| Formula | Symmetry | Method | Result |
|---|---|---|---|
| Zr6RuSb2 | #189 | r2SCAN | phonon contribution to the resistivity at room temperature along the best-conducting axis 61.20 uOhm cm |
| K5H2 | #166 | r2SCAN | phonon contribution to the resistivity at room temperature along the best-conducting axis 5.39 uOhm cm; ρ_max/ρ_min over crystal directions 781.45; ρ_ph(77 K) from Ziman's formula with r2SCAN 1.28 uOhm cm; phonon-limited (1/ρ)(dρ/dT) at room temperature from r2SCAN 0.41 % per K; electron transport lifetime τ_tr at room temperature (Drude model, r2SCAN) 74.1 fs; Drude plasma frequency calculated with r2SCAN 2.86 eV |
| Heusler Ru2TiAl | #225 | PBEsol | phonon contribution to the resistivity at room temperature along the best-conducting axis 21.82 uOhm cm; ρ_max/ρ_min over crystal directions 1.00; line resistivity at 8 nm linewidth and 300 K (square cross-section) 32.2 uOhm cm |
| LaPtP | P63/mmc | r2SCAN | phonon contribution to the resistivity at room temperature along the best-conducting axis 32.71 uOhm cm; ρ_max/ρ_min over crystal directions 2.84; ρ_ph(77 K) from Ziman's formula with r2SCAN 7.03 uOhm cm; phonon-limited (1/ρ)(dρ/dT) at room temperature from r2SCAN 0.36 % per K; electron transport lifetime τ_tr at room temperature (Drude model, r2SCAN) 15.9 fs; Drude plasma frequency calculated with r2SCAN 2.71 eV |